Simulation summary

r²SCANh+SOC gives a neutral Mo vacancy (site 1 of 4) in Mo4SSe2Te5 (space group Cm) (24-atom cell) a calculated largest gap near E_F of 0.227 eV and a calculated highest occupied to lowest unoccupied eigenvalue gap of 0.227 eV.
HSE06 predicts that a neutral vacancy on the fluorine sublattice in Sr3SeF3 (space group R-3) (cell size N_atoms = 28) has a calculated largest gap near E_F of 1.877 eV, a calculated highest occupied to lowest unoccupied eigenvalue gap of 0.996 eV, a total spin magnetic moment of the cell of 1 μB and a maximum local spin moment of 0.021 μB.